Simulation summary

Compound  Case  Functional  Remark  Result
a regular Zr-O bond near the interface of monoclinic ZrO2(001) on amorphous SiO2  0.3 Å into the monoclinic ZrO2 from interface 1, total charge 0, reaction: Zr-O + H2 → Zr-H + H-O  r²SCAN+rVV10  one path at one site in one model; not checked against measurements  energy of the initial state with respect to the neutral site plus free H2 -0.11 eV; ΔETS vs. neutral site + H2(g) 1.56 eV; FS energy referenced to the separated reactants, neutral site and gas-phase H2 1.04 eV
an O vacancy near the interface of orthorhombic Hf0.5Zr0.5O2(100) on amorphous Al2O3  2.1 Å into the orthorhombic Hf0.5Zr0.5O2 from interface 1, total charge 0, reaction: among the atoms of the O vacancy + H2, a step that breaks Zr-H, Hf-H and Al-O and forms Zr-H, Hf-O and O-H  HSE06  one path at one site in one model; not checked against measurements  energy of the initial state with respect to the neutral site plus free H2 -0.81 eV
single oxygen vacancy near the interface between (100)-oriented orthorhombic HfO2 and the amorphous SiO2 beneath it  5.8 Å into the orthorhombic HfO2 from interface 1, total charge 0, reaction: among the atoms of the O vacancy + H2, a step that breaks Hf-H and forms Hf-H and Hf-H  HSE06  one path at one site in one model; the start was held apart, and is no minimum; not checked against measurements  energy of the initial state with respect to the neutral site plus free H2 -0.37 eV
O-vacancy defect near the interface of an amorphous Al2O3 film on amorphous SiO2  2.6 Å into the amorphous Al2O3 from interface 1, total charge 0, reaction: the O vacancy + H2 → 2 H on its cations  HSE06  one path at one site in one model; not checked against measurements  energy of the initial state with respect to the neutral site plus free H2 1.03 eV; ΔETS vs. neutral site + H2(g) 1.36 eV; FS energy referenced to the separated reactants, neutral site and gas-phase H2 -0.98 eV
near-interface oxygen vacancy in the a-Al2O3/ZnO(11-20) stack  5.3 Å into the amorphous Al2O3 from interface 1, total charge 0, reaction: the O vacancy + H2 → 2 H on its cations  HISS  one path at one site in one model; not checked against measurements  energy of the initial state with respect to the neutral site plus free H2 0.38 eV; ΔETS vs. neutral site + H2(g) 1.19 eV; FS energy referenced to the separated reactants, neutral site and gas-phase H2 -0.82 eV
regular Si-O bond near the a-Y2O3/a-SiO2 interface  0.7 Å into the amorphous SiO2 from interface 1, total charge 0, reaction: Si-O + H2 → Si-H + H-O  RPBE  one path at one site in one model; may include a change elsewhere in the stack; not checked against measurements  energy of the initial state with respect to the neutral site plus free H2 0.75 eV; ΔETS vs. neutral site + H2(g) 2.01 eV; FS energy referenced to the separated reactants, neutral site and gas-phase H2 0.73 eV
an O vacancy near the interface of Al2O3 on Al0.25Ga0.75N(0001)  1.1 Å into the amorphous Al2O3 from interface 1, the Ga face, (0001), of Al0.25Ga0.75N against Al2O3, total charge 0, reaction: the O vacancy + H2 → 2 H on its cations  HISS  one path at one site in one model; not checked against measurements  energy of the initial state with respect to the neutral site plus free H2 0.81 eV; ΔETS vs. neutral site + H2(g) 0.98 eV; FS energy referenced to the separated reactants, neutral site and gas-phase H2 -1.41 eV
oxygen vacancy near the interface of silicon (001) with HfSiO4  0.9 Å into the amorphous HfSiO4 from interface 1, the upper (001) face of Si against HfSiO4, total charge 0, reaction: Si-Si + H2 → Si-H + H-Si  RPBE  one path at one site in one model; not checked against measurements  energy of the initial state with respect to the neutral site plus free H2 0.52 eV; ΔETS vs. neutral site + H2(g) 1.93 eV; FS energy referenced to the separated reactants, neutral site and gas-phase H2 0.21 eV
regular Zr-O bond in the interfacial region of orthorhombic Hf0.5Zr0.5O2(100) on amorphous SiO2  0.6 Å into the orthorhombic Hf0.5Zr0.5O2 from interface 1, total charge 0, reaction: Zr-O + H2 → Zr-H + H-O  r2SCAN  one path at one site in one model; not checked against measurements  energy of the initial state with respect to the neutral site plus free H2 0.11 eV; ΔETS vs. neutral site + H2(g) 1.73 eV; FS energy referenced to the separated reactants, neutral site and gas-phase H2 0.92 eV
an O vacancy near the interface of SiO2 on the polar faces of 4H-SiC  1.2 Å into the amorphous SiO2 from interface 2, the C face, (000-1), of 4H-SiC against SiO2, total charge 0, reaction: among the atoms of Si-Si + H2, a step that breaks H-H and forms Si-H and Si-H  r²SCAN+rVV10  one path at one site in one model; not checked against measurements  energy of the initial state with respect to the neutral site plus free H2 -0.12 eV; FS energy referenced to the separated reactants, neutral site and gas-phase H2 -2.10 eV
normal Al–O bond near the Al2O3/GaAs interface on the As-terminated (001) face  2.7 Å into the amorphous Al2O3 from interface 1, the upper As-terminated (001) face of GaAs against Al2O3, total charge 0, reaction: Al-O + H2 → Al-H + H-O  r²SCAN+rVV10  one path at one site in one model; the bonds that change differ from those named; not checked against measurements  energy of the initial state with respect to the neutral site plus free H2 0.21 eV; ΔETS vs. neutral site + H2(g) 1.28 eV; FS energy referenced to the separated reactants, neutral site and gas-phase H2 0.51 eV